| Formula | Symmetry | Case | Theory | Remark | Result |
|---|---|---|---|---|---|
| the gas-phase reaction BCl3 + HF → BFCl2 + HCl | - | - | PBE0-D3(BJ) | - | magnitude of the imaginary frequency at the transition state 892 cm^-1; F···H separation in the TS structure for the bond undergoing scission 1.156 Å; B···Cl separation in the TS structure for the bond undergoing scission 2.020 Å; r‡(Cl···H), forming 1.557 Å; r‡(B···F), forming 1.538 Å |
| low-density a-InGaZnO$_{4}$ model with ρ = 5.53 g·cm⁻³ | - | Zn atom (neighbours O at 1.93, 1.98, 2.06 and 2.13 Å; nearest metal Zn at 2.80 Å; 3.3 Å from the defect) at interstitial H (charge +1; as a hydroxyl; nearest metals In at 2.5 Å, Zn at 2.6 Å, Zn at 2.8 Å, Ga at 2.9 Å and Zn at 3.2 Å) | r2SCAN ΔSCF | not checked against measurements; a learned potential made the glass; without the cell's charged background, about 0.2 eV higher per unit of positive charge | Zn 2p core-level shift (CLS) from the mean Zn binding energy in the pristine film 0.64 eV |
| gas-phase silylation TS for Nb(CH$_{3}$)$_{3}$Cl$_{2}$ + SiH$_{4}$ → Nb(SiH$_{3}$)(CH$_{3}$)$_{3}$Cl + HCl | - | singlet path | ωB97X-D3(BJ) | - | absolute value of the imaginary frequency 71 cm^-1; total Hirshfeld charge of the reactant 1 fragment 0.04 e |
| TaBr$_{4}$ on the Si-terminated (10$\bar{1}$2) surface of TaSi$_{2}$ | - | - | rev-vdW-DF2 | - | shortest interfacial Ta–Si bond, adsorbate Ta to surface Si 2.52 Å; shortest bond from adsorbate Ta to surface Ta 3.06 Å; shortest interfacial Br–Si bond, adsorbate Br to surface Si 2.40 Å; shortest interfacial Br–Ta bond, adsorbate Br to surface Ta 2.78 Å; r$_{max}$(Ta–Br), adsorbate-internal bonds 2.99 Å |
| bare Co(0001) slab | - | reaction WCl5 → WCl4* + Cl*, 0.84 nm² cell | RPBE//r2SCAN+rVV10 | r2SCAN+rVV10 missed its lab check on barriers; its electronic state is in doubt | ΔE‡ (from the adsorbed state) 0.08 eV |
| the reaction Ru(EtCp)(dmpd)* + O* → Ru(EtCp)* + CH3C(CH2)CHC(CH3)CH2O* on Ru(0001) | - | dmpd: 2,4-dimethylpentadienyl | rev-vdW-DF2 | this method puts whole depositions too far uphill; an adsorbed state has a lower form, perhaps behind a barrier | reaction energy at infinite separation of the adsorbed species -1.68 eV |
| Pca2_1 ZrO$_{2}$ (011) slab in vacuum (8 cation layers) | - | polar axis c, bare, faces named by its polarization as cut | one-shot HSE06 on r2SCAN+rVV10 orbitals and geometries | not checked against measurements; the film left that phase as it relaxed, and what it became depends on the search | slab energy in excess of the bulk crystal divided by the total area of both surfaces 1.171 J/m^2; relative energy with the bulk monoclinic (P21/c) phase set to zero 408.0 meV per cation |
| Cl-covered Si(001)-(2×1) with rebonded SB step edges, apart from the reacting sites | - | reaction Cl* + H* → HCl(g) (recombinative desorption) at two neighbouring rebonded atoms at a step's foot (Ge-Cl and Ge-H), 4.73 nm² cell | HSE06-D3(BJ)//r2SCAN+rVV10 with a CCSD(T) cluster correction | not checked against measurements; a state with two lone dangling bonds may have a lower, spin-polarized form | reaction energy, final state = products on the surface before desorption 1.91 eV |
| rutile TiO2 | P42/mnm | vacancy of Ti, charge -1, spin 1/2, about C1 symmetry, nucleus: O with 1 O at 1.30 Å and 2 Ti at 2.14 to 2.37 Å, 1.3 Å from the atom with the most spin | HSE06 | this charge is never the stable one; the state is in doubt | ¹⁷O principal hyperfine coupling constant (smallest in magnitude) 27.7 MHz; intermediate-magnitude principal value of the ¹⁷O hyperfine tensor 33.4 MHz; oxygen-17 hyperfine interaction tensor eigenvalue farthest from zero -176 MHz; core contribution to the ¹⁷O Fermi contact term 57.0 MHz |
| W(110) (clean surface) | - | surface W atom (bonded to 10 W, and to Si and Cl of the adsorbate; 0.1 Å above the adsorbate-free surface's top heavy atom; one of 2 alike) beside reacted SiCl4 (split into ClSi (on W) and 3 × Cl (on W)), coverage 0.88 per nm² | PBEsol ΔSCF on r2SCAN+rVV10 geometries | its lab check passed, but had no case like this; other products may be lower | W 4f7/2 core-level binding energy relative to E$_{F}$ (calibrated against one experimental peak) 31.23 eV; W 4f7/2 relative binding energy (substrate line set to zero) -0.16 eV |
| reaction Mo(C6H6)* + O* → Mo(cyclo[CCHCHCHCHCH])* + OH* on Mo(111) | - | - | optB88-vdW//rev-vdW-DF2 | the same calculation in rev-vdW-DF2 missed its lab check | barrier height from the separately adsorbed reactants 1.42 eV |
| a-InGaZnO (In:Ga:Zn = 1:4:1) | - | O atom (bonded to 2 In and 2 Zn at 2.00 to 2.25 Å), defect-free, quenched sample 2 | r2SCAN with semicore states | such values missed their lab check; a learned potential made the glass | nuclear quadrupole coupling constant C_Q of ¹⁷O -3.05 MHz |
| silver (Ag) | Fm$\bar{3}$m, #225 | V substituting for Ag at the (111) coherent twin boundary | r²SCAN | - | magnetic moment of V at the site nearest the fault plane 2.91 μ_B; local magnetic moment on V in the bulk-like region away from the fault 2.90 μ_B |
| product complex (PC) for the ligand exchange NbBr$_{5}$(g) + AlH$_{3}$(g) → NbHBr$_{4}$(g) + AlH$_{2}$Br(g) | - | singlet | ωB97X-D3(BJ) | - | entropy with respect to the infinitely separated reactants (298 K, 1 bar) -139.0 J/(mol K); additional inter-reactant Nb–Al bond distance 2.97 Å; Mayer bond order for the additional inter-reactant Nb-Al bond 0.31; additional inter-reactant Nb–H bond distance 1.84 Å; Mayer bond order for the additional inter-reactant Nb-H bond 0.52; additional inter-reactant Br–Al bond distance 2.38 Å |
| alpha-quartz SiO2 | P3221 | B on Si's site next to interstitial H, net spin 1 μB at charge +1 and 0 μB at charge 0 | HSE06 | from an extrapolated curve; such values missed their lab check | energy released on relaxing charge state +1 from the equilibrium geometry of charge state 0 to its own 1.22 eV |
| gaseous SnMe2(CH2tBu) | - | name: dimethyl(neopentyl)tin | ωB97M-V//ωB97X-D3(BJ) | not checked against measurements | first adiabatic ionization energy 6.03 eV |